Formula; Theory; Computed minimum direct band gap [eV]
layered alpha-lithium aluminate; hybrid DFT (HSE06); 8.54